DFT results

PBEsol gives the Si adatom on Ni/Si-terminated δ-Ni2Si(011) (ideal cut, lowest-energy termination) (remark: not checked against measurements; may depend on the cell's size; this ideal face wouldn't be stable in equilibrium) an E_f^eff at 300 °C (relative to stoichiometric bulk) of 0.34 eV.